Compound; Symmetry; Method; Remark; Relative energy vs. the P63/mmc polymorph [meV atom⁻¹]
WRu3; Pmm2; WC; doubtful: it includes the strain energy of another functional's geometry; 38.19
hexagonal BN; P-6m2; RPA@r2SCAN; -; 0.85